## ordered Mg0.75Cd0.25Te (P-43m, #215), Cl(i) center, an ordered alloy
DD-RSH-CAM results
remark: the guest may have taken a host atom's site
r_min(Cl–Mg), charge state q = +2: 2.54 Å
r_min(Cl–Mg), charge state q = +1: 2.47 Å